First-principles data

| compound | symmetry | case | method | remark | result |
|---|---|---|---|---|---|
| Y2SbTe | P4/mmm | (110) surface, 18.3 Å film | r2SCAN+SOC | doubtful | density of states N(E) averaged over approximately EF ± 0.2 eV 0.346 states/eV per atom |
| copper metasilicate (CuSiO3) | Pmma | substitutional Li on the Si site (Li_Si), 25% Li | PBE0 | not the ground state; doubtful: the k-mesh, or the interpolation on it, may be too coarse | calculated ε(lowest unoccupied) − ε(highest occupied) 0.327 eV |
| In3 Zr2 | P4/m | - | DFT-r2SCAN | - | volume 22.2 A^3/atom |
| Ge1 Mn1 Sc1 | Pnma | - | PBEsol+DMFT | not the ground state | maximum long-time d-shell magnetic moment in the paramagnetic phase 3.196 μ_B; maximum instantaneous local moment of a d shell 3.430 μ_B |